DFT results

r2SCAN+rVV10 predicts that InGeTe (space group R-3m) has an imaginary part of the interband dielectric function at 3 eV of 12 and an imaginary part of the interband dielectric function at 5 eV of 9.6.
DFT (r2SCAN) predicts that LaMgPd2In4 (space group Amm2) has a Bader volume averaged over La sites of 22.9 Å3, a Bader volume averaged over Mg sites of 8.6 Å3, a Bader volume averaged over Pd sites of 24.7 Å3 and a Bader volume averaged over In sites of 24.6 Å3.
DFT (r2SCAN) predicts that MgHf4Rh5 (space group P4/mmm) has a calculated band gap in the presence of spin-orbit coupling of 0.00 eV.
DFT (r2SCAN) predicts that antiperovskite Ca3AuN has a reflectance at 450 nm of 29 %, a reflectance at 550 nm of 12 %, a reflectance at 633 nm of 21 % and a reflectance at 650 nm of 25 %.